First-principles data

free-standing slab model of the (011) surface of polar orthorhombic Pmn2_1 HfO2 containing 2 cation layers, indexed with a = 3.4 Å, b = 5.1 Å, c = 3.8 Å, no adsorbates, positive and negative faces defined by the polarization of the unrelaxed slab
functional: r2SCAN+rVV10
remark: not checked against measurements
relative energy of the parent bulk polymorph, referenced to bulk monoclinic P21/c: 109.9 meV per cation

a free-standing (001) film of 2 cation layers cut from non-polar orthorhombic (Pbcn) ZrO2, indexed on a 5.0 × 5.6 × 5.2 Å cell, bare
functional: LDA on r2SCAN+rVV10 geometries
remark: not checked against measurements
relative energy of the parent bulk polymorph, referenced to bulk monoclinic P21/c: 198.1 meV per cation

free-standing Hf0.5Zr0.5O2 slab (parent phase: tetragonal P42/nmc, orientation: (110), cation layers: 6), indexed on a 3.6 × 3.6 × 5.2 Å cell, Hf and Zr in alternate planes, with 1 × (3 O replaced by 2 N) on each face per 26 Å² cell
functional: LDA on r2SCAN+rVV10 geometries
remark: not checked against measurements
relative energy of the parent bulk polymorph, referenced to bulk monoclinic P21/c: 84.7 meV per cation